Calculated properties

formula; case; functional; remark; nuclear quadrupole coupling constant C_Q of ⁷¹Ga [MHz]
amorphous InGaZnO4; Ga atom (bonded to 4 O at 1.81 to 1.88 Å), pristine structure from quench run 8; LAK on r2SCAN geometries; "such values missed their lab check; a learned potential made the glass"; -14.3